Computed values

[DFT (r2SCAN)] Co8 W1 in I4/mmm, point defect Ir_{Co} (next to 10 Co and 2 W), 1-in-24 replacement: electronic DOS in a window of about ±0.4 eV centered on the Fermi energy = 0.999 states/eV per atom, spin polarization ratio near the Fermi energy = -42.43 %, total magnetization of the cell = 36.93 μ_B, largest on-site spin moment = 1.803 μ_B
[DFT (LDA)] Pd2Au2Al in I4/mmm, Zn substituting for Al, 1 in 5: electronic DOS in a window of about ±0.4 eV centered on the Fermi energy = 0.296 states/eV per atom